First-principles data

Calculations on O incorporated on the N sublattice (ON) in beta-Si$_{3}$N$_{4}$ (3-fold Si-coordinated N site, mean distance 1.73 Å, total magnetic moment 0 μB for q = +1 and 1 μB for q = 0) with r2SCAN (remark: one charge is never the lowest (negative U)) yield a mass-weighted structural difference ΔQ = (Σ m$_{i}$ ΔR_i²)^½ between charge states +1 and 0 of 6.09 amu^½ Å and a largest shift in atomic position between the relaxed +1 and 0 charge states of 1.09 Å.
With r2SCAN, we obtain for Ir incorporated on the Hf sublattice (IrHf) in baddeleyite-type HfO$_{2}$ (total spin moment of 3 μB in the +2 charge state and 2 μB in the +1 charge state, with a metastable structure in the +1 charge state) (remark: the spin is unsure) a mass-weighted structural difference ΔQ = (Σ m$_{i}$ ΔR_i²)^½ between charge states +2 and +1 of 2.11 amu^½ Å and a largest shift in atomic position between the relaxed +2 and +1 charge states of 0.16 Å.
With HISS, we obtain for substitutional Cu (CuSi) in Si-I (overall spin moment 0 μB when the defect charge is -1, 1 μB when it is -2) (remark: the spin is unsure) a mass-weighted structural difference ΔQ = (Σ m$_{i}$ ΔR_i²)^½ between charge states -1 and -2 of 2.80 amu^½ Å and a largest shift in atomic position between the relaxed -1 and -2 charge states of 0.18 Å.
With r2SCAN, we obtain for Os on Si's site in α-quartz SiO2 (space group P3221) (net spin 0 μB at charge 0 and 1 μB at charge -1, in a metastable form at charge -1) (remark: the spin is unsure; a lower electronic state was found) a mass-weighted structural difference ΔQ = (Σ m$_{i}$ ΔR_i²)^½ between charge states 0 and -1 of 5.49 amu^½ Å and a largest shift in atomic position between the relaxed 0 and -1 charge states of 0.50 Å.